Simulation summary

Cr2TaNbO8 (Imm2)
functional: PBE
remark: doubtful: it includes the strain energy of another functional's geometry
energy of mixing ΔE_mix (reference states: CrTaO4 and CrNbO4, both in space group I41md): 0.264 meV per atom